Calculated properties

According to rev-vdW-DF2//r²SCAN+rVV10, BCl3 adsorbed on bare Si(100), with buckled dimers (p(2×2)) (1.18 nm² cell) (remark: this method missed its lab check on desorption) has an adsorption energy for molecular (undissociated) adsorption, negative if favorable of -0.99 eV.
At the optB88-vdW//r²SCAN+rVV10 level, MoO2Br2 adsorbed on amorphous SiO2 with 4.1 OH per nm² (1.45 nm² cell) (remark: not checked against measurements; one patch of a glass that a learned potential made; the slab has a lower form) shows an adsorption energy for molecular (undissociated) adsorption, negative if favorable of -1.07 eV.